DFT results

Compound, Symmetry, System, Method, Computed Eg [eV], experiment
ordered Ga0.5Al0.5N, "R-3m, #166", -, PBE0@PBE, 4.4, -
CdTe, -, "(001) biaxial strain, ε = +1%", GW (G0W0 from PBE), 1.3, "unstrained CdTe (zinc blende, F-43m): band gap = 1.5 eV"